Simulation summary

Crystal; System; Theory; Remark; Average over 32 defect sites of the mean initial-state O 1s core-level binding-energy shift of O atoms within 4 Å of the defect, relative to the same atoms without the defect [eV]; ΔBE(O 1s) (initial state, with defect minus without for the same atoms, mean over O at r ≤ 4 Å from the defect, min over 32 sites) [eV]; Initial-state O 1s BE shift (avg. over O within 4 Å of the defect vs. same atoms without it, max. of 32 sites) [eV]
amorphous InGaZnO4 quenched at 270 K/ps; O vacancy (charge +2); r²SCAN; "not checked against measurements; a learned potential made the glass; without the cell's charged background, about 0.2 eV higher per unit of positive charge; with the core hole its sign may differ; some sites aren't minima in HSE06; some sites include a lasting rearrangement of the glass"; 0.19; -0.13; 0.49